* amorphous InGaZnO4 of low density (5.24 g/cm³), Ga atom (bonded to 4 O; 3.38 Å from the defect) at an O vacancy holding two H (charge 0; as two H on metals; the missing O was bonded to 2 In and 2 Zn; nearest metals Zn at 2.1 Å, In at 2.2 Å, Zn at 2.6 Å, In at 3.2 Å and Ga at 3.4 Å): r2SCAN (remark: such values missed their lab check; a learned potential made the glass; includes a lasting rearrangement of the glass) ⁷¹Ga QCC (C_Q) 15.5 MHz, electric-field-gradient (EFG) asymmetry η 0.40